Calculated properties

Q: What does CHGNet 0.3.0 (machine-learned potential) give for WMo3VC5 in Amm2, No. 38 (uniaxially strained by -1% along [001])?
A: The volume per atom is 10 Å³ per atom.

Task: estimate the rev-vdW-DF2 result for Ti2SnPtS8 in P3m1, No. 156 ((0001)-plane biaxial strain: -1.6%).
Answer: volume per atom 20 Å³ per atom

Q: What does PET-MAD-S 1.6+D3(BJ) (machine-learned potential) give for Zr2SnS6 in P-3m1, No. 164?
A: The volume per atom is 23 Å³ per atom.

Task: estimate the r2SCAN meta-GGA result for Mg6Pt8ZnCd in Cmmm.
Answer: volume per atom 15 Å³ per atom

Q: What does PET-OMat-S (machine-learned potential) give for ordered Pt2Si0.5Ge0.5 in Pmn2_1, No. 31?
A: The volume per atom is 16 Å³ per atom.

Q: What does HSE06 hybrid DFT give for Cu3NbS3Se in R3m, No. 160?
A: The volume per atom is 22 Å³ per atom.

Q: What does rVV10 give for Nb2Rh in Fmmm, No. 69?
A: The volume per atom is 17 Å³ per atom.

Q: What does GGA-PBEsol give for NbW2Mo4 in C2/m, No. 12 (uniaxially strained by -0.8% along [001])?
A: The volume per atom is 16 Å³ per atom.